Computed values

HSE predicts that an N dangling bond (backed by three Ga) near the interface of Si3N4 on the polar faces of GaN (0.9 Å into the GaN from interface 2, the N face, (000-1), of GaN against Si3N4, total charge +1, reaction: N-H + H on an anion → bare N + H2) (remark: one path at one site in one model; an end point may not be fully relaxed; the path dips below its start; not checked against measurements) has an energy of the initial state relative to the neutral dangling bond alone, H2 in the gas and a hole at the valence edge of GaN of -4.24 eV.